First-principles data

- In3 N6 Sc2 Y1 (C2/m, #12), (010) plane strained biaxially by +1%: HSE03 calculated band gap Eg 2.67 eV